{"formula": "(101̄0) WZ AlAs surface", "case": "13.9 Å thin film", "measured": "AlAs (F-43m): electron affinity 3.5 eV (approximate value)", "xc": "HSE03", "electron affinity [eV]": 3.7}
{"formula": "(010) Ca₂SnO₄ surface", "sg": "Pbam, #55", "case": "9.7 Å thin film", "xc": "PBE+rVV10L", "electron affinity [eV]": 2.5}
{"formula": "(112̄0) ScCuTe₂ surface", "sg": "P3m1, #156", "case": "4.2 Å thin film", "xc": "GGA-PBE", "electron affinity [eV]": 4.0}
{"formula": "(010) Ga₃Al₃As₃Bi₂Sb surface", "sg": "Cm, #8", "case": "19.2 Å thin film", "xc": "DFT-LDA", "electron affinity [eV]": 4.2}
{"formula": "BiVC₂", "sg": "P6₃mc, #186", "case": "freestanding sheet, 2-layer slab", "xc": "DFT-LDA", "remark": "doubtful", "electron affinity [eV]": 6.1}
{"formula": "PtS2", "case": "sheet", "xc": "rSCAN", "electron affinity [eV]": 4.7}
{"formula": "(101̄0) LiCaP surface", "sg": "P6̄2m, #189", "case": "12.0 Å thin film", "xc": "HSE06@PBE", "electron affinity [eV]": 1.7}
{"formula": "Ga2PAs", "sg": "P3m1", "case": "(11-20) surface, 7.8 Å film", "xc": "HSE06@PBE", "electron affinity [eV]": 3.5}
{"formula": "(001) β-GaAlO₃ surface", "case": "11.0 Å thin film", "xc": "GGA-PBE", "electron affinity [eV]": 5.1}
{"formula": "(101̄0) PbS surface", "sg": "P6₃mc, #186", "case": "3.6 Å thin film", "measured": "PbS (Fm-3m): electron affinity 4.6 eV (300 K)", "xc": "GGA-PBE", "electron affinity [eV]": 3.4}
{"formula": "YBi₂SbS₆", "sg": "Cm, #8", "case": "freestanding sheet, 1-layer", "xc": "PBE+D3(BJ)", "remark": "doubtful", "electron affinity [eV]": 4.8}
{"formula": "AlN", "sg": "P-6m2", "case": "sheet, 2 layers", "measured": "AlN (phase not stated): electron affinity 1.9 eV (clean surface, approximate)", "xc": "DFT-LDA", "remark": "doubtful", "electron affinity [eV]": 3.3}
{"formula": "BiSb₃Se₂Te₄", "case": "freestanding sheet", "xc": "GGA-PBE", "electron affinity [eV]": 4.3}
{"formula": "Sb₆SSe₄Te₄", "sg": "Cm, #8", "case": "freestanding sheet, 2-layer slab", "xc": "rVV10", "remark": "doubtful", "electron affinity [eV]": 5.1}
{"formula": "(001) alpha-cristobalite GeO₂ surface", "case": "18.0 Å thin film", "xc": "GGA-PBE", "electron affinity [eV]": 5.9}
{"formula": "(110) ZrPtSi surface", "sg": "F4̄3m, #216", "case": "10.7 Å thin film", "xc": "HSE06@PBE", "remark": "doubtful: the step to a band edge, which was taken from another method's bands, may not hold here", "electron affinity [eV]": 3.6}
{"formula": "SnGePCl", "sg": "Pmn2₁, #31", "case": "freestanding sheet, 2-layer slab", "xc": "DFT-LDA", "electron affinity [eV]": 4.6}
{"formula": "(101̄0) InN surface", "case": "12.4 Å thin film", "measured": "InN (P63mc): electron affinity 5.8 eV (approximate value)", "xc": "GGA-PBEsol", "electron affinity [eV]": 4.9}
{"formula": "2H-CdI₂", "sg": "P3̄m1, #164", "case": "freestanding sheet, 2-layer slab", "xc": "optB88-vdW", "electron affinity [eV]": 4.2}
{"formula": "(112̄0) In₂GaP₃ surface", "sg": "P3m1, #156", "case": "8.1 Å thin film", "xc": "GGA-PBEsol", "electron affinity [eV]": 4.0}
{"formula": "(112̄0) InAlAsSb surface", "sg": "P3m1, #156", "case": "13.0 Å thin film", "xc": "DFT-LDA", "electron affinity [eV]": 4.2}
{"formula": "InAlAs2", "sg": "P3m1", "case": "(11-20) surface, 4.1 Å film", "xc": "MS2", "electron affinity [eV]": 3.6}
{"formula": "(111) Cs₂SnI₆ surface", "sg": "Fm3̄m, #225", "case": "20.9 Å thin film", "xc": "r²SCAN", "electron affinity [eV]": 5.3}
{"formula": "(112̄0) hexagonal diamond Si surface", "case": "H-terminated 15.3 Å slab", "xc": "GGA-PBEsol", "electron affinity [eV]": 3.7}
{"formula": "GeS₂", "sg": "P4₂/nmc, #137", "case": "freestanding sheet, 2-layer slab", "xc": "r²SCAN", "electron affinity [eV]": 4.2}
{"formula": "(001) AlTaO₄ surface", "sg": "C2/m, #12", "case": "12.4 Å thin film", "xc": "PBE0@PBE", "electron affinity [eV]": 2.0}
{"formula": "BeZnO2", "sg": "I-42d", "case": "(110) surface, 6.0 Å film", "xc": "DFT-LDA", "electron affinity [eV]": 3.9}
{"formula": "WSSe", "sg": "R3m, #160", "case": "freestanding sheet, 4-layer slab", "xc": "MS2", "remark": "doubtful", "electron affinity [eV]": 5.8}
{"formula": "MgCdSe2", "sg": "P3m1", "case": "(11-20) surface, 8.6 Å film", "xc": "AM05", "electron affinity [eV]": 3.9}
{"formula": "(112̄0) B₄N₂PAs surface", "sg": "P3m1, #156", "case": "7.4 Å thin film", "xc": "r²SCAN", "remark": "doubtful: the cells may differ in a second way, such as a distortion that only some of them made, so their differences needn't come from the stated change", "electron affinity [eV]": 3.8}
{"formula": "CsKBr₂", "case": "thin (112̄0)-oriented layer, approx. thickness 7 Å, Tl instead of the outermost Cs", "xc": "r²SCAN", "electron affinity [eV]": 2.1}
{"formula": "GeBi₂Te₄", "sg": "R3̄m, #166", "case": "freestanding sheet, 2-layer slab", "xc": "DFT-LDA", "electron affinity [eV]": 4.4}